{"compound": "Ni3Pt", "space_group": "P-6m2", "system": "on the lattice of Ni3Fe", "experimental value": "unstrained Ni0.75Pt0.25 (alloy): saturation moment per atom = 0.44 μB", "method": "WC", "net magnetization [μB per atom]": 0.53}
{"compound": "TiAl₅", "space_group": "P-3m1", "method": "PET-MAD-S 1.6 (machine-learned potential)", "average volume per atom [Å³/atom]": 16.2}